DFT results

| formula | case | theory | remark | log10 of the uptake rate on TiN(100) over that on Al2O3 at 150 °C |
|---|---|---|---|---|
| clean TiN(100) versus amorphous Al2O3 with a surface OH density of 7.2 per nm² | initial uptake of Mo(C6H6)2 after the inhibitor aniline (100 Pa; a full layer wherever it stays), precursor partial pressure 10 Pa | transition-state theory on optB88-vdW//r²SCAN+rVV10 (no better than guessing on published processes) | r2SCAN+rVV10 missed its lab check on sticking probabilities; first steps on ideal surfaces, not a film's selectivity; one patch of a glass that a learned potential made; the slab has a lower form; this approach missed its lab check on selectivity; uptake on TiN(100) is rough | -34.3 |